Compound & System & Method & Remark & Result \\
\hline
ScIr/SiGe(110) contact & - & r²SCAN with HSE06 band edges & this method failed its lab check & electron barrier 0.58 eV; hole barrier 0.45 eV \\
Si$_2$N$_2$O(110) covered by Ti$_3$Ge(110) & - & r²SCAN+rVV10 & this method failed a lab check: work of separation & work of separation 2.74 J/m² \\
amorphous Sc$_2$O$_3$/1L MoS$_2$ gate stack & - & dielectric-dependent PBE0 & a learned potential made the glass; this method failed its lab check & calculated insulator gap 5.777 eV \\
ZrSSe/PtSeS bilayer & - & r²SCAN+rVV10 with HSE06 band edges & this method failed a lab check: barrier for holes & hole barrier from the lower sheet into the upper -0.388 eV \\
GaN/In$_{0.0625}$Al$_{0.5625}$Ga$_{0.375}$N, strained to GaN (10$\bar{1}$0) & - & HSE06 + spin-orbit coupling & - & electron barrier from the first layer into the second 0.371 eV; calculated first layer's gap 3.222 eV; calculated second layer's gap 3.812 eV \\
bilayer ZrTiSe4 & - & r²SCAN+rVV10 & - & normal stiffness 63.8 GPa/nm; shear stiffness 19.6 GPa/nm; gap between the layers' outermost nuclei 2.996 Å \\
crystalline W3Cr on amorphous ZrO2 with 4.5 O/nm² between them & - & r²SCAN with HSE06 band edges & a learned potential made the glass; doubtful & hole barrier 3.68 eV \\
TiN/AlN(10$\bar{1}$0) contact & - & DFT-r2SCAN & - & interface energy 2.04 J/m² \\
Se in place of Si at the interface of NiSi(100) on Si(111) & 1.3×10¹⁴ per cm² & DFT-HSE06 & the contact is strongly strained; an idealized interface; the same calculation in r2SCAN failed its lab check & segregation energy (from the interior of Si) -1.68 eV; segregation energy (from the interior of NiSi) -1.20 eV; partition energy (inside NiSi less inside Si) -0.48 eV \\
MgS0.8125Te0.1875/ZnSe0.625Te0.375 on MgS0.1875Se0.8125(001) & - & HSE06 + spin-orbit coupling & - & electron barrier from the first layer into the second -0.427 eV; hole barrier from the first layer into the second -1.007 eV; calculated first layer's gap 3.277 eV; calculated second layer's gap 1.843 eV \\
Ru2Si on Si(110), with segregated Pt & - & DFT-r2SCAN & - & interface energy -0.63 J/m² \\
amorphous Ta$_{0.8}$Si$_{0.2}$O$_{2.4}$/Si gate stack & - & dielectric-dependent PBE0 & a learned potential made the glass; this method failed its lab check & calculated insulator gap 6.054 eV \\